Calculations on BH3(ads) → BH2(ads) + H(ads) on Rh(111) with 1.3 nm⁻² of preadsorbed hexafluoroacetylacetonate (1.57 nm² cell, hfac: hexafluoroacetylacetonate) with harmonic transition-state theory on r²SCAN+rVV10//rev-vdW-DF2 (remark: the same calculation in rev-vdW-DF2 missed its lab check on clean surfaces' barriers; the slab's lower magnetic state isn't used) yield a 200 °C forward rate constant, log10(k/s⁻¹) of 12.4, a 300 °C forward rate constant, log10(k/s⁻¹) of 12.7, a 400 °C forward rate constant, log10(k/s⁻¹) of 12.9 and a 300 °C reverse rate constant per site at unit coverages, log10(k/s⁻¹) of 11.5.

Calculations on the step Ir(acac)(CO)2* → Ir(CO)2* + acac* on an Ir(211) slab carrying 7.7 preadsorbed CO per nm² (1.82 nm² cell, acac: acetylacetonate) with harmonic transition-state theory on r²SCAN+rVV10//rev-vdW-DF2 (remark: the same calculation in rev-vdW-DF2 missed its lab check on clean surfaces' barriers; an adsorbed state may be short-lived; it may split as it lands; may be too fast, as any rise to the separated fragments isn't counted) yield a 200 °C forward rate constant, log10(k/s⁻¹) of 11.0, a 300 °C forward rate constant, log10(k/s⁻¹) of 11.5 and a 400 °C forward rate constant, log10(k/s⁻¹) of 11.8.